Simulation summary

TASK gives nitrogen vacancy near the Si<sub>3</sub>N<sub>4</sub>/Si(111) interface (distance to interface 1 = 1.2 Å, in a-Si<sub>3</sub>N<sub>4</sub>, Si coordination number 3) (remark: one site in one model; the defect moves or rebonds away from this site; the same calculation in HSE06 missed its lab check) an effective correlation energy U_eff at charge state 0 of -1.63 eV. rev-vdW-DF2//r²SCAN+rVV10 gives a neutral As atom on Ge's site in clean Ge(001)-2×1, strained by −3.0% in its plane (1.20 nm² cell) (remark: r2SCAN+rVV10 missed its lab check) a segregation energy from layer 9 to layer 2, negative if favorable of -0.84 eV. DD-PBE0 on HSE06 geometries predicts that the O<sub>P</sub>-N<sub>P</sub> complex in zinc blende InP (0 charge state, S = 1/2, symmetry close to Cs) has a N↑ − N↓ summed over all In atoms of 0.48 electrons, a N↑ − N↓ summed over all N atoms of 0.09 electrons, a N↑ − N↓ summed over all O atoms of 0.07 electrons and a N↑ − N↓ summed over all P atoms of 0.35 electrons. r2SCAN predicts that a Ga atom (with a share of the trapped electrons; neighbours O at 1.86, 1.88 and 1.90 Å; nearest metal In at 2.50 Å; 2.56 Å from the defect) at interstitial H (charge -1; as a hydroxyl; nearest metals Ga at 2.3 Å, Ga at 2.4 Å, Ga at 2.6 Å, Ga at 3.0 Å and In at 3.3 Å) in amorphous oxide of In and Ga in the atomic ratio 1:2 (remark: such values missed their lab check; a learned potential made the glass; metals trap two of the electrons, and in HSE06 such forms are almost never as stable as charge +1) has a ⁷¹Ga NMR quadrupolar coupling parameter C_Q of 13.9 MHz and an EFG asymmetry parameter η of 0.81.